First-principles data

Within HSE06 on r2SCAN+rVV10 geometries, antipolar o-ZrO₂ (Pbca) with 6.25% anion-site N doping compensated by V_O on 3.12% of O sites (unstrained Zr₃₂O₅₈N₄ supercell) (remark: not checked against measurements) is found to have a calculated band gap (counting any defect levels) of 4.51 eV. Within LDA, tetragonal (P42/nmc) Hf0.5Zr0.5O2 with Ga on 12.5% of the cation sites and Nb on 12.5% of the cation sites (stress-free, one quasi-random Hf12Zr12Ga4Nb4O64 cell) (remark: not checked against measurements; the tetragonal cell is distorted, and is tetragonal only on average) is found to have a calculated band gap (counting any defect levels) of 3.16 eV.